DFT results

- amorphous SiO2 with 4.1 OH/nm², phenol adsorbed, 1.45 nm² surface unit cell: r2SCAN+rVV10 (remark: one patch of a glass that a learned potential made; the reference surface relaxed to a lower form; the slab has a lower form) minimum interatomic distance between H of the adsorbed molecule and O of the substrate surface 1.74 Å, minimum interatomic distance between O of the adsorbed molecule and H of the substrate surface 1.79 Å, net Bader charge on the adsorbed molecule 0.03 e
- Mo(cht)(CO)2* on a-Si3N4 (4.3 NH2 and 4.3 NH per nm²), formed via Mo(cht)(CO)3 → Mo(cht)(CO)2* + CO, H2 adsorbed, 1.16 nm² surface unit cell: r2SCAN+rVV10 (remark: one patch of a glass that a learned potential made; the slab has a lower form) minimum interatomic distance between H of the adsorbed molecule and O of the substrate surface 2.68 Å, net Bader charge on the adsorbed molecule 0.00 e
- amorphous Al2O3 with 7.2 OH/nm², bis(ethylbenzene)molybdenum adsorbed on a full inhibitor layer of bis(dimethylamino)dimethylsilane (bound by SiMe2(NMe2)2 + H* → SiC4H12N* + C2H7N; 1.8 per nm²), 1.11 nm² surface unit cell: r2SCAN+rVV10 (remark: crowded by its periodic images; one patch of a glass that a learned potential made; the slab has a lower form) minimum interatomic distance between H of the adsorbed molecule and O of the substrate surface 2.43 Å, z-position of the precursor Mo relative to the top heavy atom of the undisturbed layer 2.7 Å, net Bader charge on the adsorbed molecule 0.00 e
- native cobalt oxide, modelled as wurtzite CoO(0001) with 5.7 bridging OH/nm², H2 adsorbed on a full inhibitor layer of acetylacetone (enol) (bound by Hacac + OH* → C5H7O2* + H2O; 2.8 per nm²), 1.40 nm² surface unit cell: r2SCAN+rVV10 minimum interatomic distance between H of the adsorbed molecule and O of the substrate surface 2.51 Å, net Bader charge on the adsorbed molecule -0.01 e